Ba-doped polar orthorhombic ZrO₂ (Pca2₁) with Ba on 6.25% of cation sites and charge-compensating vacancies on 3.12% of O sites, (111)-oriented film at -2% biaxial strain, single Zr₃₀Ba₂O₆₂ special quasirandom structure | r2SCAN+rVV10 (remark: not checked against measurements) | theoretical band gap (counting any defect levels) 4.15 eV
thermal ALD of TiSi on Si-terminated TiSi(210) (axes b < c < a) from TiBr4, then Si2H6, doses: 10 Pa for 2 s then 100 Pa for 10 s, with 5 s purges | a mean-field microkinetic model on r2SCAN+rVV10//rev-vdW-DF2 (worse than guessing on published processes) (remark: this model missed its lab check; no growth of TiSi; that may be false, as this functional puts deposition too far uphill) | net Si growth per cycle (100 °C) 0.00 atoms/nm² | net Ti growth per cycle (100 °C) 0.00 atoms/nm² | net Si growth per cycle (200 °C) 0.00 atoms/nm² | net Ti growth per cycle (200 °C) 0.00 atoms/nm² | net Si growth per cycle (300 °C) 0.00 atoms/nm² | net Ti growth per cycle (300 °C) 0.00 atoms/nm²
SiH4 adsorbed on a free sheet of graphene, coverage 0.77 per nm², intact | RPA@PBEsol//r2SCAN+rVV10 (remark: not checked against measurements) | adsorption energy (negative if bound) -0.19 eV
substrate-free Hf₀.₅Zr₀.₅O₂ film 8 cation layers thick, cut parallel to the (100) plane of the tetragonal P42/nmc crystal, orientation given for a 3.6 Å × 3.6 Å × 5.2 Å cell, alternating hafnium and zirconium planes, biaxial strain ε = +1.5%, bare surfaces | r2SCAN+rVV10 (remark: not checked against measurements; the film left that phase as it relaxed, and what it became depends on the search) | excess stress per face along the cell's 5.26 Å edge (positive if tensile) -6.66 N/m | excess stress per face perpendicular to the cell's 5.26 Å edge (positive if tensile) 9.86 N/m | magnitude of the shear excess stress per face along the cell's 5.26 Å edge 0.07 N/m